Computed values

[RPBE] NiSi₂ (Fm3̄m), silicon-site nitrogen (remark: not checked against measurements): V_rel = -8.1 Å³, dE_f/dε for biaxial strain in the (001) plane, tension positive = 40 meV/%, formation energy change per unit tensile strain under [100] uniaxial stress = 12 meV/%